First-principles data

Formula & Space group & System & Theory & Remark & Result \\
\hline
wurtzite GaN & P63mc & interstitial Rh, charge +1, spin 1, about C3v symmetry, nucleus: Ga with 4 N at 1.94 to 1.96 Å, 3.95 Å from the atom with the most spin, mean of 3 alike & HSE06 & - & C_Q(⁶⁹Ga) 7.26 MHz; nuclear quadrupole coupling asymmetry η 0.30; net spin within the atom's Voronoi cell 0.010 electrons; net s-electron spin within the atom's projector augmented-wave sphere 0.002 electrons; p-orbital spin population in the atom's PAW sphere 0.006 electrons; atomic d spin population ρ_d (PAW sphere) 0.001 electrons \\
beta-Ga2O3 & - & Be at the Ga position next to Be at the Ga position (Be(Ga)–Be(Ga)), charge -1, spin 1/2, on the Ga site with 4 O at a mean 1.84 Å and the Ga site with 4 O at a mean 1.84 Å, about Cs symmetry, nucleus: Ga with 6 O at 1.92 to 2.12 Å, 2.12 Å from the atom with the most spin & DD-PBE0 on HSE06 geometries & the sign means little, as η is near 1 & C_Q(⁶⁹Ga) 17.5 MHz \\